## tetragonal LaPS4 in I41/acd
r²SCAN+rVV10 results
mean phonon frequency (La): 106 cm-1
mean phonon frequency (P): 415 cm-1
mean phonon frequency (S): 244 cm-1

## Ba3Hf2O5S2 in I4/mmm
DFT-r2SCAN results
mean phonon frequency (Ba): 103 cm-1
mean phonon frequency (Hf): 149 cm-1
mean phonon frequency (O): 357 cm-1
mean phonon frequency (S): 239 cm-1

## monoclinic Gd2MgIrO6 in P21/c
DFT-r2SCAN results
mean phonon frequency (Gd): 124 cm-1
mean phonon frequency (Mg): 348 cm-1
mean phonon frequency (Ir): 191 cm-1
mean phonon frequency (O): 421 cm-1

## monoclinic Sr2CaSnSe4 in P2/m
r²SCAN+rVV10 results
mean phonon frequency (Sr): 118 cm-1
mean phonon frequency (Ca): 164 cm-1
mean phonon frequency (Sn): 78 cm-1
mean phonon frequency (Se): 118 cm-1

## rhombohedral KYTe2 in R-3m
r²SCAN+rVV10 results
mean phonon frequency (K): 115 cm-1
mean phonon frequency (Y): 128 cm-1
mean phonon frequency (Te): 95 cm-1

## monoclinic RaNb2O6 in P21/c
DFT-r2SCAN results
mean phonon frequency (Ra): 73 cm-1
mean phonon frequency (Nb): 254 cm-1
mean phonon frequency (O): 419 cm-1

## monoclinic AgFe(SeO4)2 in C2/m
r²SCAN+U results
mean phonon frequency (Ag): 72 cm-1
mean phonon frequency (Fe): 237 cm-1
mean phonon frequency (Se): 332 cm-1
mean phonon frequency (O): 437 cm-1

## hexagonal V5Ge3 in P63/mcm
DFT-r2SCAN results
mean phonon frequency (V): 226 cm-1
mean phonon frequency (Ge): 205 cm-1

## monoclinic ZnH2C4O4 in C2/c
DFT-r2SCAN results
mean phonon frequency (Zn): 180 cm-1
mean phonon frequency (H): 1660 cm-1
mean phonon frequency (C): 899 cm-1
mean phonon frequency (O): 514 cm-1

## hexagonal Zn2Mo3O8 in P63mc
r²SCAN+U results
mean phonon frequency (Zn): 183 cm-1
mean phonon frequency (Mo): 280 cm-1
mean phonon frequency (O): 479 cm-1

## stannite Cu2ZnSiTe4
r²SCAN+rVV10 results
mean phonon frequency (Cu): 135 cm-1
mean phonon frequency (Zn): 134 cm-1
mean phonon frequency (Si): 309 cm-1
mean phonon frequency (Te): 120 cm-1

## monoclinic BaNi(SeO3)2 in C2/c
r²SCAN+U results
mean phonon frequency (Ba): 93 cm-1
mean phonon frequency (Ni): 196 cm-1
mean phonon frequency (Se): 264 cm-1
mean phonon frequency (O): 424 cm-1

## rhombohedral Fe3Co3Si2 in R3m
DFT-r2SCAN results
mean phonon frequency (Fe): 250 cm-1
mean phonon frequency (Co): 232 cm-1
mean phonon frequency (Si): 315 cm-1

## monoclinic Y(CH3ON)2(HCO2)3 in C2
DFT-r2SCAN results
mean phonon frequency (N): 642 cm-1
mean phonon frequency (H): 1667 cm-1
mean phonon frequency (Y): 184 cm-1
mean phonon frequency (C): 908 cm-1
mean phonon frequency (O): 471 cm-1

## D019 WCo3 in P63/mmc
DFT-r2SCAN results
mean phonon frequency (W): 138 cm-1
mean phonon frequency (Co): 231 cm-1

## AgRh(PO4)2 in P-1
DFT-r2SCAN results
mean phonon frequency: 463 cm-1
Debye temperature of the mean phonon frequency: 889 K
widest phonon gap: 159 cm-1
zero point energy: 86.2 meV/atom
isochoric specific heat at 298 K: 0.500 J/(g K)

## tetragonal In2WO6 in P42/mnm
DFT-r2SCAN results
mean phonon frequency (In): 171 cm-1
mean phonon frequency (W): 185 cm-1
mean phonon frequency (O): 442 cm-1

## cubic osmium diselenide (OsSe2) in Pa-3
DFT-r2SCAN results
mean phonon frequency (Os): 159 cm-1
mean phonon frequency (Se): 218 cm-1

## monoclinic silver ferrite (AgFeO2) in C2/c
r²SCAN+U results
mean phonon frequency (Ag): 121 cm-1
mean phonon frequency (Fe): 231 cm-1
mean phonon frequency (O): 413 cm-1

## monoclinic sodium tetrahydroxyborate (NaB(OH)4) in P21/c
r²SCAN+rVV10 results
mean phonon frequency (Na): 207 cm-1
mean phonon frequency (H): 1719 cm-1
mean phonon frequency (B): 856 cm-1
mean phonon frequency (O): 485 cm-1

## monoclinic Ca5Mn4O9 in Cm
r²SCAN+U results
mean phonon frequency (Ca): 255 cm-1
mean phonon frequency (Mn): 167 cm-1
mean phonon frequency (O): 350 cm-1

## SrY2S4 in Pnma
DFT-r2SCAN results
mean phonon frequency (Sr): 105 cm-1
mean phonon frequency (Y): 148 cm-1
mean phonon frequency (S): 222 cm-1

## monoclinic Pd5B2 in C2/c
DFT-r2SCAN results
mean phonon frequency (Pd): 144 cm-1
mean phonon frequency (B): 399 cm-1

## monoclinic ZnZrNb2O8 in P2
DFT-r2SCAN results
mean phonon frequency (Zn): 152 cm-1
mean phonon frequency (Zr): 206 cm-1
mean phonon frequency (Nb): 249 cm-1
mean phonon frequency (O): 436 cm-1

## orthorhombic AgRhSnS4 in Imma
DFT-r2SCAN results
mean phonon frequency (Ag): 84 cm-1
mean phonon frequency (Rh): 196 cm-1
mean phonon frequency (Sn): 141 cm-1
mean phonon frequency (S): 279 cm-1

## hexagonal WTeSe in P-6m2
r²SCAN+rVV10 results
mean phonon frequency (W): 154 cm-1
mean phonon frequency (Te): 151 cm-1
mean phonon frequency (Se): 192 cm-1

## tetragonal zirconium monosulfide (ZrS) in P4/nmm
DFT-r2SCAN results
mean phonon frequency (Zr): 138 cm-1
mean phonon frequency (S): 260 cm-1

## hexagonal Sc5Si3 in P63/mcm
DFT-r2SCAN results
mean phonon frequency (Sc): 198 cm-1
mean phonon frequency (Si): 258 cm-1

## ZnMnGa4Se8 in P-4
r²SCAN+rVV10 results
mean phonon frequency (Zn): 143 cm-1
mean phonon frequency (Mn): 169 cm-1
mean phonon frequency (Ga): 178 cm-1
mean phonon frequency (Se): 153 cm-1

## monoclinic Cu2Al6O5(BO3)4 in Cm
DFT-r2SCAN results
mean phonon frequency (Cu): 202 cm-1
mean phonon frequency (Al): 435 cm-1
mean phonon frequency (B): 919 cm-1
mean phonon frequency (O): 548 cm-1

## Y2VO4(AsO4) in I-4m2
DFT-r2SCAN results
mean phonon frequency (Y): 187 cm-1
mean phonon frequency (V): 434 cm-1
mean phonon frequency (As): 339 cm-1
mean phonon frequency (O): 446 cm-1

## orthorhombic K2GdF5 in Pnma
DFT-r2SCAN results
mean phonon frequency (K): 137 cm-1
mean phonon frequency (Gd): 142 cm-1
mean phonon frequency (F): 248 cm-1